trisilylamine adsorbed on a free monolayer of WS2 (associative (non-dissociative) adsorption at 0.72 nm⁻²) was studied in r²SCAN+rVV10 (remark: not checked against measurements), where its binding energy to the surface (negative if bound) equals -0.45 eV.
Within r²SCAN, a Zn atom (bonded to 5 O; 2.75 Å from the defect) at interstitial H (charge -1; as H on metal; nearest metals In at 1.8 Å, Ga at 2.5 Å, Zn at 2.7 Å, In at 3.0 Å and Ga at 3.1 Å) in amorphous indium gallium zinc oxide with an atomic ratio of In:Ga:Zn = 3:2:1 (remark: such values missed their lab check; a learned potential made the glass; usually not the lowest form at this charge) is found to have a ⁶⁷Zn C_Q of -22.8 MHz and a η_Q of 0.64.
the aqueous cleavage of the Si-Si bond of Si(OSiH3)(SiH3)(OH)-SiH3 (a cluster model of silicon with oxygen) by F⁻ (with 3 extra explicit water molecules and 1 M etchant, via an associative route) was studied in PBE0-D3(BJ)/SMD//B3LYP-D4 (remark: this method missed its lab check; no saddle was found, so a constrained structure stands in for it; in ωB97M-V/SMD it lies below a neighboring minimum, so is no barrier from that side), where its G(TS1) − G(separated reactants) for Si–F formation at 25 °C equals 30.3 kJ mol⁻¹.
an antiparallel bilayer of GaSe-type AlS on HfS2 in AbC CbbC stacking (site order bottom to top, uppercase = anion, coherently strained layers) was studied in r²SCAN+rVV10 (remark: not checked against measurements), where its energy relative to AbC AccA stacking equals 63.74 meV per unit cell, its vertical distance between the nearest atomic planes of adjacent layers equals 3.691 Å and its dipole potential step (upper vacuum relative to lower vacuum) equals 118.9 mV.
Within HSE06, a germanium-for-aluminum substitution paired with a zirconium-for-aluminum substitution in AlN (charge +1, spin 1/2, about Cs symmetry, nucleus: Zr with 5 N at 2.04 to 2.71 Å, part of the defect and with the most spin) (remark: hardly checked against measurements for such a metal; this charge is never the stable one; much of the isotropic part may be the PAW potential's error; the isotropic part is numerically unsure by about 3 MHz; the orbital term is left out, and may be large; the isotropic part lacks core polarization) is found to have an isotropic ⁹¹Zr HFCC of 76.2 MHz.
Within r²SCAN+rVV10, the reaction ZnEt2 → ZnEt* + Et* (dissociative adsorption) on bare Cu2O(111) (in-plane supercell area of 1.24 nm²) (remark: the reference surface relaxed to a lower form; charges from the smooth valence density) is found to have a q_Bader(reacting Cu) at the TS of 0.45 e, a q_Bader(reacting O) at the TS of -1.12 e, a q_Bader(reacting Zn) at the TS of 0.89 e and a q_Bader(reacting C) at the TS of -0.46 e.
A Zn atom (bonded to 4 O; 3.32 Å from the defect) at an O vacancy with one H 2.7 Å away (charge -1; as H on metal; the missing O was bonded to 1 In and 3 Zn; the metals nearest to the vacant site are Zn at 1.6 Å, Zn at 1.8 Å, In at 2.0 Å, Zn at 2.2 Å and Zn at 3.1 Å) in amorphous indium gallium zinc oxide with an atomic ratio of In:Ga:Zn = 5:1:6 was studied in r²SCAN (remark: not checked against measurements; a learned potential made the glass; it may ionize in a larger cell; metals trap two of the electrons, and in HSE06 such forms are almost never as stable as charge +1; without the cell's charged background, about 0.2 eV higher per unit of positive charge; with the core hole its sign may differ), where its ΔE_B(Zn 1s, initial state) with respect to the pristine-film Zn average equals -0.13 eV and its initial-state ΔBE(Zn 1s) vs. the same atom without the defect equals 0.05 eV.
Within r²SCAN, the Mo_Ru-C_i pair in Ru (space group No. 194) (96-site cell, d_pair = 3.60 Å, 2 host neighbors in common, CN(C–Ru) = 6) is found to have a shortest C-Ru interatomic distance of 2.00 Å.
an adsorbed Sb monomer on TiN(111) with a full NH overlayer that continues the N sublattice was studied in transition-state theory on rev-vdW-DF2 (remark: the same calculation in r2SCAN+rVV10 missed its lab check on barriers; it has partly or wholly broken a bond of the surface; an idealized termination; the prefactor is assumed, and may be tenfold off), where its rate constant k_hop(25 °C) per path, easiest direction equals 0.035 s⁻¹, its rate constant k_hop(100 °C) per path, easiest direction equals 32 s⁻¹, its rate constant k_hop(250 °C) per path, easiest direction equals 82000 s⁻¹ and its rate constant k_hop(400 °C) per path, easiest direction equals 6.8e+06 s⁻¹.
Within r²SCAN+rVV10, non-polar orthorhombic (Pbcn) HfO2 with Mg on 6.25% of the cation sites and W on 6.25% of the cation sites (stress-free, one quasi-random Hf28Mg2W2O64 cell) (remark: not checked against measurements) is found to have a smallest pseudocubic lattice constant of 4.875 Å, an intermediate pseudocubic lattice constant of 5.187 Å and a largest pseudocubic lattice parameter of 5.704 Å.
the gas-phase ion-pair formation e⁻ + WO2(OtBu)2 → WO(OtBu)2⁺ + O⁻ + e⁻ was studied in r²SCAN-D4//ωB97X-D3(BJ) (remark: not checked against measurements), where its thermodynamic threshold energy at 0 K equals 12.37 eV.
Within HSE06, a carbon-for-oxygen substitution paired with a vacant oxygen site in monoclinic HfO2 (3-fold Hf-coordinated O site (mean distance 2.08 Å) and 3-fold Hf-coordinated O site (mean distance 2.08 Å), total magnetic moment 1 μB for q = +3 and 0 μB for q = +2, metastable configuration for q = +2) (remark: it has rearranged away from the named sites; one charge is never the lowest (negative U); the host also self-traps holes; from an extrapolated curve; such barriers missed their lab check, and real ones can be far lower) is found to have a classical thermal barrier for hole capture from the 1D configuration-coordinate model, starting charge state +2 of 0.54 eV.
Within HSE06, V on Si's site with added H near the interface of nitrided SiO2 on the polar faces of 4H-SiC (3.1 Å from interface 1 into the 4H-SiC, Si-face (0001) 4H-SiC in contact with nitrided SiO2) (remark: one site in one model) is found to have a total spin magnetization in charge state +1 of 1 μB and a largest local magnetic moment by Hirshfeld analysis, on V, charge state +1 of 0.90 μB.
Within r²SCAN+rVV10, a supported W_4 cluster on a single layer of MoTe2 (remark: this method missed its lab check; reactions weren't searched for, so a lower one may exist) is found to have a ΔE (surface-bond-breaking vs lowest-energy intact configuration) of -9.77 eV.
A manganese-for-boron substitution in cubic BN (charge +1, spin 1/2, about D2d symmetry, nucleus: N with 3 B at 1.55 to 1.57 Å and 1 Mn at 1.75 Å, 1.75 Å from the atom with the most spin, mean of 4 alike) was studied in PBEsol on HSE06 geometries (remark: not a gapped ground state in this method), where its isotropic ¹⁴N hfcc equals -2.98 MHz, its ¹⁴N anisotropic hyperfine constant b (A∥ = a + 2b) equals -1.08 MHz and its spin density integrated over the atom's Voronoi cell equals 0.000 electrons.
Within r²SCAN+rVV10 with HSE06 band edges, nitrogen at an interstitial site in ordered AlSb0.75As0.25 (space group No. 215) (ordered structure, atoms exchanged with the bulk elements) (remark: a lower state may be missing; not checked against measurements) is found to have an energy of defect formation with the Fermi level at the gap centre of 1.15 eV and a stable charge state q at midgap E_F of 0.00 e.
an extra Ag atom in amorphous Al2O3 (charge -1, Fermi level at mid-gap, mean over cells' lowest sites) was studied in HSE06 on r²SCAN geometries (remark: not checked against measurements; a learned potential made the glass; the glass settled further in some cells), where its solution energy (atomic Ag reference) equals 1.73 eV.
Within r²SCAN on HSE06 geometries, Na on Mg's site next to interstitial H in MgO (space group Fm-3m) (charge -1, spin 1/2, about C3v symmetry, nucleus: O with 1 H at 2.00 Å and 6 Mg at 2.05 to 2.19 Å, 2.0 Å from the atom with the most spin) (remark: this charge is never the stable one; in a test radical the isotropic part was over 25% off the all-electron value) is found to have an isotropic part of the ¹⁷O hyperfine tensor of -78.1 MHz and an A_dip(¹⁷O) (A∥ = A_iso + 2A_dip) of -16.6 MHz.
Within r²SCAN+rVV10, a free-standing (001) film of 6 cation layers cut from polar orthorhombic (Pca21) ZrO2 (polar axis c, 1×2 cell, with 2 × (OH⁻ added on the positive face and H⁺ added on the negative face), doped with 2 Dy for Zr and 1 O vacancy per 53 Å² cell, dopants in the outermost cation layer at the polarization's positive face) (remark: not checked against measurements; includes a lasting rearrangement of the host; sensitive to the arrangement of H) is found to have a vacuum-level offset of the doped film minus that of the undoped film (positively polarized surface relative to negatively polarized surface) of 0.25 eV.
A palladium-for-zinc substitution in ordered Mg0.5Zn0.5Se (space group No. 115) (ordered alloy) was studied in r²SCAN+rVV10, where its nearest-neighbour distance d_NN of Pd (neighbour: Se), charge +1 equals 2.50 Å, its Δr(Pd) from the lattice site, q = +1 equals 0.01 Å, its nearest-neighbour distance d_NN of Pd (neighbour: Se), charge 0 equals 2.51 Å, its Δr(Pd) from the lattice site, q = 0 equals 0.26 Å, its nearest-neighbour distance d_NN of Pd (neighbour: Se), charge -1 equals 2.48 Å and its Δr(Pd) from the lattice site, q = -1 equals 0.51 Å.
Within LC-ωPBE-D3(BJ)/SMD//B3LYP-D4, cleavage of the Si-O bond in Si(CH2CH2CF3)(OH)2-OSiH3 by aqueous HF2⁻, a cluster model for low-k dielectrics and silane monolayers (with 3 extra explicit water molecules and 1 M etchant, via an associative route) (remark: this method missed its lab check) is found to have a maximum Gibbs energy rise from the reactants or any minimum to a later transition state at 25 °C of 61.4 kJ mol⁻¹ and a base-10 logarithm of the per-bond Eyring rate in s⁻¹ at 25 °C and an etchant concentration of 1 mol L⁻¹ of 2.0.
Within PBE0-D3(BJ)//ωB97X-D3(BJ), the reactant complex (RC) for the ligand-exchange reaction HfH(CH3O)3 + BH3 → HfH2(CH3O)2 + BH2OCH3 in the gas phase (S = 0) (remark: not checked against measurements) is found to have an enthalpy at 298 K with respect to the infinitely separated reactants of -217.6 kJ mol⁻¹.
Within HSE06 (partly with r²SCAN force constants) + T-matrix and Boltzmann transport, a boron-for-oxygen substitution in ZnO (q = +3, B relaxed off-site to a vacancy–interstitial-like geometry, no electron–phonon scattering, defect density 1e20 cm⁻³) (remark: the same calculation in r2SCAN missed its lab check on dopants that give free carriers; the defect's scattering is probably a little low; from a small supercell, whose images affect the defect strongly; the force constants are rough) is found to have a ⟨τ_ph-def⁻¹⟩ at 1.5 THz (IFC perturbation only) of 120 ns⁻¹, a ⟨τ_ph-def⁻¹⟩ at 2 THz (IFC perturbation only) of 170 ns⁻¹, a ⟨τ_ph-def⁻¹⟩ at 3 THz (IFC perturbation only) of 160 ns⁻¹ and a ⟨τ_ph-def⁻¹⟩ at 4 THz (IFC perturbation only) of 180 ns⁻¹.
A tin-for-zinc substitution in zinc blende ZnS (space group No. 216) (energetically preferred configuration in each charge state) was studied in DD-r²SCAN (remark: not checked against measurements), where its charge-state transition level (0/+1) referenced to the VBM equals 2.10 eV, its pressure coefficient of ε(+1/0) − E_V equals 20 meV/GPa and its ∂(E_CBM − ε(+1/0))/∂P equals 41 meV/GPa.